{"compound": "Ga7AlP8", "space_group": "Pm", "system": "neutral P vacancy (site 4 of 6), 32-atom cell", "method": "DFT-LDA", "remark": "doubtful: the moment doesn't fit the electron count, so bands are partly filled on this k-mesh", "net magnetic moment of the simulation cell (spin only) [μ_B]": 0.746, "maximum atom-resolved spin moment [μ_B]": 0.087}
{"compound": "calcium orthovanadate", "space_group": "C2/m, monoclinic", "system": "platinum substitutional on vanadium, 1 in 8", "method": "GGA-PBEsol", "net magnetic moment of the simulation cell (spin only) [μ_B]": 3, "maximum atom-resolved spin moment [μ_B]": 0.924}
{"compound": "gallium(II) sulfide", "space_group": "R-3m, rhombohedral", "system": "aluminum substitutional on sulfur, 1 in 26", "method": "TM", "net magnetic moment of the simulation cell (spin only) [μ_B]": 1, "maximum atom-resolved spin moment [μ_B]": 0.077}
{"compound": "SrPtO3", "space_group": "Cmcm", "system": "neutral Pt vacancy, 30-atom cell", "method": "r²SCAN", "remark": "doubtful", "net magnetic moment of the simulation cell (spin only) [μ_B]": 4}
{"compound": "LaBaF5", "space_group": "C2/c, monoclinic", "system": "potassium substitutional on barium, 1 in 6", "method": "r²SCAN", "net magnetic moment of the simulation cell (spin only) [μ_B]": 1, "maximum atom-resolved spin moment [μ_B]": 0.064}
{"compound": "InScMgS4", "space_group": "Imma, orthorhombic", "system": "chromium substitutional on scandium, 1 in 4", "method": "r²SCAN", "net magnetic moment of the simulation cell (spin only) [μ_B]": 3, "maximum atom-resolved spin moment [μ_B]": 2.895}
{"compound": "ordered Ga0.75Al0.25Sb", "space_group": "C222_1, orthorhombic", "system": "neutral gallium-on-antimony antisite defect (next to 2 Al and 2 Ga), 32-atom cell", "method": "SCAN+rVV10", "remark": "doubtful: the moment doesn't fit the electron count, so bands are partly filled on this k-mesh", "net magnetic moment of the simulation cell (spin only) [μ_B]": 0.885, "maximum atom-resolved spin moment [μ_B]": 0.110}
{"compound": "SnPdSe4", "system": "copper substitutional on palladium in a sheet, 1 in 6", "method": "vdW-DF-C09", "remark": "doubtful", "net magnetic moment of the simulation cell (spin only) [μ_B]": 0.005, "maximum atom-resolved spin moment [μ_B]": 0.001}
{"compound": "Ca2CoWO6", "space_group": "P21/c", "system": "neutral W vacancy, 40-atom cell", "method": "BEEF-vdW", "net magnetic moment of the simulation cell (spin only) [μ_B]": 13.94, "maximum atom-resolved spin moment [μ_B]": 2.838}
{"compound": "Al6In2AsSb7", "space_group": "P3m1, trigonal", "system": "sulfur substitutional on antimony (site 6 of 7), 1 in 28", "method": "r²SCAN", "remark": "doubtful: the moment doesn't fit the electron count, so bands are partly filled on this k-mesh", "net magnetic moment of the simulation cell (spin only) [μ_B]": 0.556, "maximum atom-resolved spin moment [μ_B]": 0.037}
{"compound": "gadolinium vanadate", "space_group": "I4_1/amd, tetragonal", "system": "silicon substitutional on oxygen, 1 in 24", "method": "r²SCAN", "net magnetic moment of the simulation cell (spin only) [μ_B]": 44, "maximum atom-resolved spin moment [μ_B]": 6.938}
{"compound": "cubic gallium nitride", "system": "selenium substitutional on gallium, 1 in 16", "method": "r²SCAN+rVV10", "net magnetic moment of the simulation cell (spin only) [μ_B]": 1, "maximum atom-resolved spin moment [μ_B]": 0.420}
{"compound": "Al2Mg3Si3O12", "space_group": "Ia-3d, cubic", "system": "neutral aluminum-on-silicon antisite defect, 80-atom cell", "method": "r²SCAN", "net magnetic moment of the simulation cell (spin only) [μ_B]": 1, "maximum atom-resolved spin moment [μ_B]": 0.104}
{"compound": "rhombohedral TaBiBa2O6", "system": "palladium substitutional on bismuth, 1 in 4", "method": "TASK", "remark": "doubtful: the moment doesn't fit the electron count, so bands are partly filled on this k-mesh", "net magnetic moment of the simulation cell (spin only) [μ_B]": 1.745, "maximum atom-resolved spin moment [μ_B]": 1.212}
{"compound": "K2SnTeO6", "space_group": "R3", "system": "neutral K vacancy (site 2 of 2), 40-atom cell", "method": "r²SCAN", "net magnetic moment of the simulation cell (spin only) [μ_B]": 1, "maximum atom-resolved spin moment [μ_B]": 0.068}
{"compound": "Mo2Zn3O9", "space_group": "P2_1/m, monoclinic", "system": "iron substitutional on molybdenum (site 2 of 2), 1 in 4", "method": "DFT-LDA", "net magnetic moment of the simulation cell (spin only) [μ_B]": 2, "maximum atom-resolved spin moment [μ_B]": 1.322}